Formula  Space group  System  Functional  Remark  Result
NiSeS  P213  -  r2SCAN+rVV10  -  density of states within about 0.4 eV of the Fermi level 0.687 states/eV per atom
YAuSi  P63/mmc  point defect Ga_Si, sublattice concentration 1/8  HSE06 hybrid DFT  -  density of states within about 0.4 eV of the Fermi level 0.298 states/eV per atom
CaY2Rh9  C2/m  point defect C_i^0, 36-atom host supercell  HISS  -  density of states within about 0.4 eV of the Fermi level 0.537 states/eV per atom
Au5Cu  P-62m  neutral O interstitial, 36-atom cell  r2SCAN meta-GGA  doubtful  density of states within about 0.4 eV of the Fermi level 0.320 states/eV per atom
ordered PtSe1.8Te0.2  P1  point defect Nb_Pt (site 5 of 5), sublattice concentration 1/10  r2SCAN meta-GGA  -  density of states within about 0.4 eV of the Fermi level 0.286 states/eV per atom
La2Pt5Zn5  Pmmm  -  AM05  -  density of states within about 0.4 eV of the Fermi level 0.467 states/eV per atom
FeGa  R-3m  -  DFT-LDA  -  density of states within about 0.4 eV of the Fermi level 0.816 states/eV per atom; spin polarisation near the Fermi level -30.03 %; largest spin moment on one atom 1.834 μB
HfTi2N4  Cmcm  point defect Vac_Ti^0, 42-atom host supercell  DFT-LDA  -  density of states within about 0.4 eV of the Fermi level 0.235 states/eV per atom
Sc2HfN3  P-3m1  point defect C_N (next to 3 Hf and 3 Sc), sublattice concentration 1/12  r2SCAN+SOC  -  density of states within about 0.4 eV of the Fermi level 0.155 states/eV per atom
ZrPd14In  P4/mmm  point defect Vac_Pd^0 (site 2 of 5), 32-atom host supercell  r2SCAN meta-GGA  -  density of states within about 0.4 eV of the Fermi level 0.964 states/eV per atom
Ba2Pd4SnSb3  P-4m2  point defect Vac_Ba^0, 30-atom host supercell  HISS  -  density of states within about 0.4 eV of the Fermi level 0.420 states/eV per atom
Sr2FePbO6  P21/c  -  HSE06 hybrid DFT  not the ground state  density of states within about 0.4 eV of the Fermi level 0.018 states/eV per atom; largest spin moment on one atom 3.498 μB